Simulation summary

P substituting for the Si atom at a dangling-bond site (three O back bonds) near the interface between SiO2 and the polar faces of 4H-SiC, 4.6 Å into the a-SiO2 from interface 1, (0001) Si face of 4H-SiC in contact with SiO2 by HISS (remark: one site in one model; shallow levels aren't counted) -> trap charge state in equilibrium with E_F at E_v of 4H-SiC 1 e, lowest-formation-energy charge state at the 4H-SiC conduction band minimum 0.00 e